First-principles data

C6H15NO8 (P2_1, no. 4), (101) surface plane, outermost layer H, subsurface 2 H (out of C2H3O5), CH, CH (out of CH2), N, H (out of 3 H), HO, H, O, 2 H (out of 3 H), 2 H, H (out of CH2), O, C2HO5 (out of C2H3O5) and C4H2, from the bulk band edges | DFT-HSE06 | electron affinity -0.38 eV
ReO3-type ScF3, (110) surface plane, outermost layer a half-occupied layer of F, subsurface ScF | DFT-r2SCAN | filled surface states above valence top 1.21 eV | tensile surface stress averaged over directions -0.9 N/m
cattierite (CoS2), neutral S-site vacancy (VS), in the sulfur-rich limit | DFT-r2SCAN | unrelaxed formation energy 1.82 eV | change of net moment 0.0 μB
IrLu6O12 (R-3, no. 148), neutral Ir-site vacancy (VIr), in the iridium-rich limit | DFT-r2SCAN | unrelaxed formation energy 11.99 eV | change of net moment 3 μB
NbPdNiTe3 (P2_1/m, no. 11) | r2SCAN+rVV10 | exfoliation energy 23.0 meV/Å² | exfoliation energy 80 meV/atom | layer states at Fermi level 0.29 per eV per atom | layer work function 4.77 eV | layer thickness between outermost nuclei 3.95 Å
MgBa2SeO6 (Fm-3m, no. 225), (100) surface plane, outermost layer MgSeO4, subsurface O, from the bulk band edges | DFT-r2SCAN | electron affinity 5.14 eV
chalcopyrite-type LiPN2, (110) surface plane, outermost layer N, subsurface LiP, from the bulk band edges | DFT-HSE06 | ionization potential 7.43 eV
CdSiAsP (I2_12_12_1, no. 24), O at the As position (OAs), at the allowed chemical potentials that minimize its formation energy | r2SCAN with HSE06 band edges | formation energy with Fermi level at valence band top (charge +1) 1.37 eV | formation energy with Fermi level at valence band top (charge 0) 2.96 eV | formation energy with Fermi level at valence band top (charge -1) 3.49 eV
3C-SiC (F-43m, no. 216), H–H defect pair (H_i–H_i) | DFT-HSE06 (remark: shallow levels aren't counted) | highest stable charge 2 e | lowest stable charge 0 e
ZnAgPO4 (P2_1/c, no. 14), neutral O-site vacancy (VO), 4e site (0.48, 0.54, 0.72), under O-rich conditions | DFT-r2SCAN | unrelaxed formation energy 4.91 eV | change of net moment 0.0 μB
clinopyroxene ZnSiO3, Zn-site vacancy (VZn), 4e Wyckoff site, (x, y, z) = (0, 0.77, 0.25) | r2SCAN with HSE06 band edges | unpaired electrons (charge +3) 1 | unpaired electrons (charge +2) 0.00 | unpaired electrons (charge -1) 1 | unpaired electrons (charge -2) 0.00
Ir2FeSr6O12 (C2/m, no. 12), (100) surface plane, outermost layer a half-occupied layer of Fe, subsurface Sr | DFT-r2SCAN | outer atoms move out from slab middle (Fe) -0.37 Å
usovite (Al2MgCaBa2F14), (001) surface plane, outermost layer a half-occupied layer of Ca, subsurface F, from the bulk band edges | DFT-HSE06 | ionization potential 9.20 eV
GaN, Ti migration by the interstitial mechanism, wurtzite, charge +3, unpaired electrons: 1 | DFT-r2SCAN (remark: this method missed its lab check) | migration barrier (within the (0 0 1) plane) 1.90 eV
VCu2RbS4 (Ama2, no. 40), F at the S position (F_S), site 4b, x/a = 0.25, y/b = 0.3, z/c = 0.51 | r2SCAN with HSE06 band edges (remark: further charges may be stable) | unpaired electrons (charge +1) 0.00 | unpaired electrons (charge 0) 1
In4As3P (P-43m, no. 215) | r2SCAN+rVV10 | formation energy -0.35 eV/atom
Ni3VTe2Se2 (Cmm2), (110) surface, ending in half a plane of Ni over Te | DFT-r2SCAN | tensile surface stress averaged over directions 0.5 N/m
Nb2CTeSe (P3m1) | r2SCAN+rVV10 | formation energy -0.78 eV/atom
VMg4N4 (P-1, no. 2), (001) surface plane, outermost layer a half-occupied layer of Mg, subsurface N | DFT-r2SCAN | filled surface states above valence top 0.14 eV | tensile surface stress averaged over directions 0.7 N/m
ZrHfO4 (Pc, no. 7), Mg–Ga defect pair (MgHf–GaHf), ordered mixed crystal | DFT-r2SCAN (remark: some electrons of Ga_Hf–Mg_Hf(-5) may be the host's own; Ga_Hf–Mg_Hf(-5) may not be converged; the host may rearrange around Ga_Hf–Mg_Hf(-5); some electrons of Ga_Hf(-3) may be the host's own; the host may rearrange around Ga_Hf(-3)) | binding energy (positive if they attract) (Ga_Hf(-3) + Mg_Hf(-2) → Ga_Hf–Mg_Hf(-5)) -0.63 eV
NbTi4C4 (I4/m, no. 87), (101) surface plane, outermost layer Ti, subsurface C and Ti | DFT-r2SCAN | surface energy 2.74 J/m2
Ru5ScY4 (P4/mmm, no. 123), neutral Sc-site vacancy (VSc), in the scandium-rich limit | DFT-r2SCAN (remark: ends as Ru on Sc's site beside a vacancy of Ru) | formation energy 2.55 eV
NiPS3 (C2/m, no. 12), (11-2) surface plane, outermost layer S, subsurface S, Ni, P and S, from the bulk band edges | r2SCAN+rVV10 | electron affinity 4.67 eV
BaO6 (C2/c, no. 15), (22-1) surface plane, outermost layer O, subsurface a half-occupied layer of O, a half-occupied layer of O and BaO, from the bulk band edges | DFT-r2SCAN | electron affinity 4.37 eV
monoclinic HfO2 (P2_1/c, no. 14), W–Si defect pair (WHf–SiHf) | DFT-HSE06 (remark: some electrons of Si_Hf–W_Hf(-3) may be the host's own) | transition level above valence band (-2/-3) 5.53 eV | transition level below conduction band (-2/-3) 0.16 eV | transition level above valence band (-3/-4) 5.65 eV | transition level below conduction band (-3/-4) 0.04 eV
delta-TaN (Fm-3m), dilute Ba solute on Ta's site | DFT-r2SCAN (remark: with a chemical potential of -0.6 eV for the replaced atom) | heat of solution from its element 0.82 eV
CdCuAgGeSe4 (I-4, no. 82), F at the Se position (FSe), at the allowed chemical potentials that minimize its formation energy | r2SCAN+rVV10 with HSE06 band edges | formation energy with Fermi level in mid gap 1.26 eV
HfBaSi3O9 (P-6c2, no. 188), neutral Si-site vacancy (VSi), in the silicon-rich limit | DFT-r2SCAN | change of net moment 0.0 μB
CuY3SiS7 (P6_3, no. 173), Mg at the Y position (MgY), at the allowed chemical potentials that minimize its formation energy | r2SCAN with HSE06 band edges (remark: further charges may be stable) | formation energy with Fermi level in mid gap 0.70 eV
Na2ZrO6H6 (P-3, no. 147) | r2SCAN+rVV10 | exfoliation energy 37.0 meV/Å² | exfoliation energy 74 meV/atom | layer ionisation energy 5.97 eV | layer electron affinity 0.95 eV | layer thickness between outermost nuclei 3.83 Å
Zr2La2O7 (C2/m, no. 12), O-site vacancy (VO), 2c site (0, 0, 0.5), most favorable growth conditions for this defect | r2SCAN with HSE06 band edges | formation energy with Fermi level in mid gap -0.48 eV
PdLaAs (P6_3/mmc, no. 194), (10-12) surface plane, outermost layer PdAs, subsurface 2 La | DFT-r2SCAN | work function 3.30 eV